| formula | symmetry | case | functional | remark | result |
|---|---|---|---|---|---|
| reaction Ni(Cp)* → Ni* + (Cp)* on Ni(111) | - | - | RPBE//rev-vdW-DF2 | - | energy barrier for the surface reaction from the adsorbed initial state 1.14 eV |
| Ni5Al3 | Cmmm | stoichiometric crystal, with the a axis shorter than b | PBEsol + transition-state theory with r2SCAN vibrations | the same calculation in r2SCAN missed its lab check on diffusion in compounds; a lower path may exist | diffusion activation energy Q of Ni in the c direction at 300 °C (net atomic transport, not tracer) 2.95 eV; log₁₀ of the c-axis Ni diffusivity for net mass transport (not the tracer diffusivity) in cm²/s at 100 °C -40.8; log₁₀ of the c-axis Ni diffusivity for net mass transport (not the tracer diffusivity) in cm²/s at 300 °C -26.9; log₁₀ of the c-axis Ni diffusivity for net mass transport (not the tracer diffusivity) in cm²/s at 400 °C -23.1 |
| amorphous Ga-Zn oxide (Ga:Zn = 1:2) | - | O atom (bonded to 2 Ga and 1 Zn; 2.76 Å from the defect) at interstitial H (charge -1; as H on metal; nearest metals Zn at 1.7 Å, Zn at 1.7 Å, Zn at 2.6 Å, Ga at 2.6 Å and Zn at 3.4 Å) | r²SCAN | such values missed their lab check; a learned potential made the glass; usually not the lowest form at this charge | ¹⁷O quadrupolar coupling constant C_Q 5.74 MHz; electric-field-gradient (EFG) asymmetry η 0.56 |
| hexagonal GaN | - | N-H pair (N_i–H_i), charge +1, C1 symmetry, local vibrational mode: the highest of 7, mainly a stretch of N-H | r²SCAN | - | change in harmonic wavenumber upon deuteration at the defect's H site -858.1 cm^-1; harmonic isotopic frequency ratio ω_H/ωD (D substituted for the H atom of the defect) 1.370; change in harmonic vibrational frequency on ¹⁵N labelling of the ¹⁴N atom of the defect -6.6 cm^-1 |
| V_O near the nitrided SiO2/polar-face 4H-SiC interface | - | 3.9 Å into the amorphous SiO2 from interface 1, the Si face, (0001), of 4H-SiC against nitrided SiO2, at a site bonded to 2 Si | TASK | one site in one model; shallow levels aren't counted | stable charge state across the 4H-SiC band gap 0.00 e |
| unsupported 8-cation-layer (011) slab cleaved from ferroelectric o-Hf0.5Zr0.5O2 (Pca21) | - | polar axis c, Hf and Zr in alternate planes, with 1 × (3 O replaced by 2 N) on each face per 37 Å² cell | r2SCAN+rVV10 | not checked against measurements; includes the effect of the field from its faces' net charge; rough, as the bare film leaves this phase | ΔE_rxn for the bare film reacting with NH3 to release H2O, per 3 O exchanged for 2 N (negative = exothermic) 5.065 eV |
| quartz (SiO2) | P3221 | Fe interstitial (Fe_i), charge +2, spin 2, about C1 symmetry, nucleus: O with 2 Si at 1.64 to 1.68 Å and 1 Fe at 2.31 Å, 2.31 Å from the atom with the most spin | r2SCAN on HSE06 geometries | in a test radical the isotropic part was over 25% off the all-electron value | isotropic ¹⁷O hyperfine constant A_iso -9.78 MHz; ¹⁷O anisotropic HFCC A_aniso (A∥ = A_iso + 2A_aniso) -1.81 MHz |
| substitutional N on the O site in amorphous Ga-Zn-O (Ga:Zn = 1:5) | - | at an O site originally bonded to Ga at 1.82 Å, Zn at 1.94 Å, Zn at 2.07 Å, Zn at 2.11 Å, Fermi level at the conduction band minimum, against ½N2 and ½O2 | HSE | a learned potential made the glass; not checked against measurements, and a related check on crystals missed; a single hole may be bound too weakly; one site in one model | energy required to form the defect in charge state 0 4.82 eV |
| 5-layer MoS2 slab with the stacking sequence AbA BcB AbA CaC AcA | - | sites lettered from the bottom, anions in capitals | rev-vdW-DF2 with spin-orbit coupling | not checked against measurements | Ev(Γ) vs. top-surface vacuum level -5.448 eV; layer 1 character of the valence-band maximum (bottom layer = 1) 11 %; layer 2 character of the valence-band maximum (bottom layer = 1) 44 %; layer 3 character of the valence-band maximum (bottom layer = 1) 34 %; layer 4 character of the valence-band maximum (bottom layer = 1) 10 %; layer 5 character of the valence-band maximum (bottom layer = 1) 1 % |
| an adatom of Ti on free-standing monolayer 2H-WTe2 | - | - | r2SCAN+rVV10 | - | most stable charge state for EF at midgap 0.00 e |
| electron-induced breakup of a free W(NH3) molecule into atomic tungsten, the NH3⁺ cation and 2 outgoing electrons | - | - | CCSD(T)//ωB97X-D3(BJ) | not checked against measurements; a ground state's spin is unsure | reaction threshold energy from thermochemistry at 0 K 11.19 eV |
| [MoO2F3(H2O)]- in aqueous media | - | distorted octahedral, singlet | ωB97M-V/SMD//B3LYP-D4 with no outer waters | - | Mo IAO atomic charge 2.00 e; average IAO charge per F ligand -0.61 e; average IAO charge per oxo ligand -0.63 e; q_IAO(H2O ligand) 0.10 e; partial charge on the most positive H atom from intrinsic atomic orbital analysis 0.428 e |
| dissociation of adsorbed HCOOH into adsorbed HCOO and H on CH2CHCH2-precovered Mo(110) (2.7 CH2CHCH2 per nm²) | - | 1.12 nm² cell | rev-vdW-DF2 | this method missed its lab check on clean surfaces' barriers; the barrier may be too high, as the path starts above the reactants' lowest state | energy barrier for the surface reaction from the adsorbed initial state 0.54 eV; reverse activation energy relative to the separately adsorbed products 2.01 eV; change in transition-state energy from the clean surface, with both energies relative to the gas 0.32 eV |
| gas-phase reaction Al(iPr-amd)(C2H5)2 → Al(iPr-amd)(C2H5) + C2H5 | - | iPr-amd: N,N'-diisopropylacetamidinate | ωB97M(2)//PBE0-D3(BJ) | not checked against measurements | ΔH_rxn at 298 K 341.3 kJ mol⁻¹ |
| zinc blende GaN doped with 33.3% Gd on the cation sites | - | stress-free, one quasi-random Ga32Gd16N48 cell | HSE06 on r2SCAN+rVV10 geometries | this method missed its lab check; 4f levels left out | computed energy band gap (counting any defect levels) 2.87 eV |
| gas-phase reaction SiH2I2 → SiI2 + H2 | - | - | transition-state theory on PBE0-D3(BJ) with Lindemann falloff | the same calculation in ωB97M-V missed its lab check on main-group rates | log10 of the first-order rate constant in s⁻¹ at 300 °C under 100 Pa of N2 -9.7 |